According to r²SCAN, orthorhombic molybdenum hemicarbide has a total magnetic moment per atom of 0.00 μB per atom.

According to r²SCAN, ZrLa2CaSe6 (No. 14) has a total magnetic moment per atom of 0.00 μB per atom.